Ca8MgPt2 (C2/m, no. 12) by DFT (r2SCAN) => avg. Bader charge (Ca) 1.12 e, avg. Bader charge (Mg) -2.38 e, avg. Bader charge (Pt) -3.31 e
Ba2Ni2Ge (R-3m) by r²SCAN+rVV10 => avg. Bader charge (Ba) 0.76 e, avg. Bader charge (Ni) -0.46 e, avg. Bader charge (Ge) -0.45 e
warwickite-type MgScO(BO3) by DFT (r2SCAN) => avg. Bader charge (Mg) 1.77 e, avg. Bader charge (Sc) 2.10 e, avg. Bader charge (B) 2.41 e, avg. Bader charge (O) -1.57 e
Bi12ZnO20 (I23, no. 197) by DFT (r2SCAN) => avg. Bader charge (Bi) 1.91 e, avg. Bader charge (Zn) 1.27 e, avg. Bader charge (O) -1.21 e
TiMn2Co5 (I4/mmm, no. 139) by DFT (r2SCAN) => avg. Bader charge (Ti) 1.36 e, avg. Bader charge (Mn) 0.44 e, avg. Bader charge (Co) -0.45 e
LaPd2 (Cmcm) by DFT (r2SCAN) => avg. Bader charge (La) 1.50 e, avg. Bader charge (Pd) -0.75 e
Sr2Cu4AlGe3 (P-4m2, no. 115) by DFT (r2SCAN) => avg. Bader charge (Sr) 1.36 e, avg. Bader charge (Cu) -0.52 e, avg. Bader charge (Al) 1.10 e, avg. Bader charge (Ge) -0.58 e
KCdZn2(BO3)2F (P-31c, no. 163) by DFT (r2SCAN) => avg. Bader charge (K) 0.89 e, avg. Bader charge (Cd) 1.39 e, avg. Bader charge (Zn) 1.35 e, avg. Bader charge (B) 2.41 e, avg. Bader charge (O) -1.50 e, avg. Bader charge (F) -0.82 e
Li2PaPuSe4 (P2/m, no. 10) by DFT (r2SCAN) => avg. Bader charge (Li) 0.91 e, avg. Bader charge (Pa) 1.96 e, avg. Bader charge (Pu) 1.58 e, avg. Bader charge (Se) -1.34 e
TlSrIO6 (P312, no. 149) by DFT (r2SCAN) => avg. Bader charge (Tl) 1.68 e, avg. Bader charge (Sr) 1.72 e, avg. Bader charge (I) 3.62 e, avg. Bader charge (O) -1.17 e
RbOsO3 (P6_3/mmc, no. 194) by DFT (r2SCAN) => avg. Bader charge (Rb) 0.90 e, avg. Bader charge (Os) 2.16 e, avg. Bader charge (O) -1.02 e
Mg12RhIn3 (P4/mmm, no. 123) by DFT (r2SCAN) => avg. Bader charge (Mg) 1.20 e, avg. Bader charge (Rh) -5.04 e, avg. Bader charge (In) -3.12 e
BaAuGaGe2 (I-4m2) by DFT (r2SCAN) => avg. Bader charge (Ba) 1.28 e, avg. Bader charge (Au) -0.77 e, avg. Bader charge (Ga) 0.12 e, avg. Bader charge (Ge) -0.31 e
Y3Ga2Sn3 (Cmcm, no. 63) by DFT (r2SCAN) => avg. Bader charge (Y) 1.55 e, avg. Bader charge (Ga) -0.79 e, avg. Bader charge (Sn) -1.02 e
La5ScAg4 (P4/mmm, no. 123) by DFT (r2SCAN) => avg. Bader charge (La) 1.12 e, avg. Bader charge (Sc) -0.25 e, avg. Bader charge (Ag) -1.34 e
CuNiSnO4 (Imma, no. 74) by r²SCAN+U => avg. Bader charge (Cu) 1.24 e, avg. Bader charge (Ni) 1.31 e, avg. Bader charge (Sn) 2.52 e, avg. Bader charge (O) -1.27 e
CsSrTaS4 (P2_1/m, no. 11) by r²SCAN+rVV10 => avg. Bader charge (Cs) 0.84 e, avg. Bader charge (Sr) 1.57 e, avg. Bader charge (Ta) 2.04 e, avg. Bader charge (S) -1.11 e
Ba6NiAg2 (P2_1/c, no. 14) by DFT (r2SCAN) => avg. Bader charge (Ba) 0.79 e, avg. Bader charge (Ni) -1.57 e, avg. Bader charge (Ag) -1.59 e
LaCo2B2C (I4/mmm) by DFT (r2SCAN) => avg. Bader charge (La) 1.65 e, avg. Bader charge (Co) 0.02 e, avg. Bader charge (B) 0.32 e, avg. Bader charge (C) -2.34 e
manganese mononitride (Pmmn, no. 59) by DFT (r2SCAN) => avg. Bader charge (Mn) 1.41 e, avg. Bader charge (N) -1.41 e
K2Li2ZrO4 (C2/m) by DFT (r2SCAN) => avg. Bader charge (K) 0.82 e, avg. Bader charge (Li) 0.87 e, avg. Bader charge (Zr) 2.58 e, avg. Bader charge (O) -1.49 e
BaAg6O4 (Pnna, no. 52) by DFT (r2SCAN) => avg. Bader charge (Ag) 0.46 e, avg. Bader charge (Ba) 1.57 e, avg. Bader charge (O) -1.09 e
LaRuSn (Pnma, no. 62) by DFT (r2SCAN) => avg. Bader charge (La) 1.31 e, avg. Bader charge (Ru) -1.04 e, avg. Bader charge (Sn) -0.27 e
AgTe2 (Pnnm, no. 58) by r²SCAN+rVV10 => avg. Bader charge (Ag) 0.18 e, avg. Bader charge (Te) -0.09 e
RuSnSb6 (C2/m, no. 12) by r²SCAN+rVV10 => avg. Bader charge (Ru) -0.46 e, avg. Bader charge (Sn) 0.42 e, avg. Bader charge (Sb) 0.01 e
Rb3PtO2 (Pnnm, no. 58) by r²SCAN+rVV10 => avg. Bader charge (Rb) 0.79 e, avg. Bader charge (Pt) -0.02 e, avg. Bader charge (O) -1.18 e
LiPb2YTe4 (P2/m, no. 10) by r²SCAN+rVV10 => avg. Bader charge (Li) 0.90 e, avg. Bader charge (Pb) 0.81 e, avg. Bader charge (Y) 1.85 e, avg. Bader charge (Te) -1.09 e
C16H16N4 (P-1, no. 2) by r²SCAN+rVV10 => avg. Bader charge (C) 0.24 e, avg. Bader charge (H) 0.08 e, avg. Bader charge (N) -1.28 e
DyHoNBr3 (C2/m, no. 12) by r²SCAN+rVV10 => avg. Bader charge (Dy) 2.00 e, avg. Bader charge (Ho) 1.93 e, avg. Bader charge (N) -1.80 e, avg. Bader charge (Br) -0.71 e
ScPtAs (F-43m, no. 216) by DFT (r2SCAN) => avg. Bader charge (Sc) 1.66 e, avg. Bader charge (Pt) -1.23 e, avg. Bader charge (As) -0.43 e
Fr2LiMoI6 (Fm-3m, no. 225) by r²SCAN+U+rVV10 => avg. Bader charge (Fr) 0.84 e, avg. Bader charge (Li) 0.92 e, avg. Bader charge (Mo) 1.29 e, avg. Bader charge (I) -0.65 e
CoTaTe4 (Pmn21) by r²SCAN+rVV10 => avg. Bader charge (Co) 0.05 e, avg. Bader charge (Ta) 1.37 e, avg. Bader charge (Te) -0.36 e